Computed values

Within DFT-PBEsol, BaHNSr (Cm) is found to have a volume per atom of 20.4 Å³/atom.

Within DFT-PBEsol, O$_{12}$SnSr$_4$Zr$_3$ (P4/mmm) (at 2 GPa) is found to have a harmonic mean of the directional hole effective masses of 1.316 m₀.